According to PBEsol, the (110) surface of A15 Mo3Si (Pm-3n) has a work function φ of 4.6 eV.
At the r²SCAN level, a Cl interstitial defect in tetragonal calcium nickel antimonide (Ca5Ni2Sb) (I4/mcm, no. 140) shows an interstitial chlorine binding energy of 3.47 eV, a ΔV_rel(Cl_i) of 12.9 Å^3 and a change in total magnetization of the cell upon insertion of one Cl atom of 1.15 Bohr magnetons.
At the r2SCAN+rVV10 level, Ca8Bi5As (I-4) shows a mass density of 5.62 g/cm^3, a decomposition energy ΔE_d (compound minus competing phases) of 19 meV/atom, a cohesive energy of 3.47 eV atom⁻¹ and a density of states at the Fermi energy of 0.62 per eV per atom.
At the the study of a defect (r2SCAN+rVV10, against HSE06's band edges) level, a F interstitial defect in anti-K2NiF4-type Ca4Bi2O shows an E_form (mid-gap Fermi level, growth conditions favoring the defect) of 1.19 eV and an energy to form the interstitial from its elemental reservoir at a mid-gap Fermi level of -4.34 eV.
At the r²SCAN level, triclinic intermetallic CePd7Au4 (P-1, no. 2) shows a mass density of 13.90 g/cm^3, a decomposition energy ΔE_d (compound minus competing phases) of 15 meV/atom, a cohesive energy of 4.23 eV atom⁻¹ and a density of states at the Fermi energy of 0.41 per eV per atom.
According to r²SCAN, trigonal intermetallic ZrFe3 (P3m1, no. 156) has a maximum local magnetic moment of 3.16 Bohr magnetons, a μ_0M_s of 1.29 T, a magnitude of the spin polarization at the Fermi level of 5 % and an energetic preference for ferromagnetism over the lowest-lying alternative ordering of 63 meV per magnetic atom.
At the r²SCAN level, tetragonal intermetallic MoNi8 (I4/mmm, no. 139) shows a formation energy per atom of 0.0 eV atom⁻¹.
According to r²SCAN, hexagonal BaGeSi3O9 (P-6c2, no. 188) has a formation energy per atom of -2.9 eV atom⁻¹.
At the r2SCAN+rVV10 level, Cs2Te (Pnma) shows a shear modulus of 5 GPa and an E of 12 GPa.
At the HSE06 level, NaNd(SO4)2 (P-1) (remark: 4f levels left out) shows a calculated band gap of 7.5 eV.
According to the study of a defect in DD-RSH-CAM (with r2SCAN+rVV10's lattice and size correction), a H interstitial defect in dimorphite (tetraarsenic trisulfide) (Pnma, no. 62) has a defect acceptor ionization energy E_A − E_V from DD-RSH-CAM of 1.93 eV, a depth of the deepest CTL from the closest band edge (DD-RSH-CAM functional) of 1.50 eV, a depth of the hydrogen interstitial donor level below the conduction band edge, from DD-RSH-CAM of 1.50 eV and a formation energy of interstitial H⁺ with the Fermi level at the valence band maximum (DD-RSH-CAM, H2 gas reference) of -0.02 eV.
At the HSE06 level, tetragonal Ba24Sn7O36(CO4) (I-4m2, no. 119) shows a mean atomic volume of 18 Å³/atom.